Calculated properties

* AlGaIn6N8 (space group Pm), (001) biaxial strain, ε∥ = -1.5%, ε⊥ = 0: DFT-PBE energy relative to the unstrained cell 6.864 meV/atom, mean in-plane stress, positive in tension -4.893 GPa
* WReO6, sheet, +0.5% biaxial strain in its plane: PET-OMAD-S (machine-learned potential) energy relative to the unstrained cell 0.909 meV/atom, mean in-plane stress, positive in tension 1.658 N/m